First-principles data

formula	symmetry	system	theory	remark	result
K2VFCl4	P4/mmm	-	r2SCAN-L	-	density of states within about 0.4 eV of the Fermi energy 0.364 states/eV per atom; spin polarisation in the vicinity of the Fermi level 100 %; largest local magnetic moment (spin contribution) 1.842 Bohr magnetons
yttrium gallium silicide Y2GaSi2	P4/mbm	neutral antisite Si on the Ga sublattice (Si_Ga), 30-atom cell, from the pure elements	DFT-HSE06	doubtful: it includes the strain energy of another functional's geometry	formation enthalpy 0.67 eV